compound; space group; system; theory; electron affinity [eV]
Ge₂STe(010) slab; P2₁/m, No. 11; thickness t = 10.0 Å; HISS; 3.94
Na₂PtS₂(010) slab; Immm, No. 71; thickness t = 9.9 Å; HSE; 4.53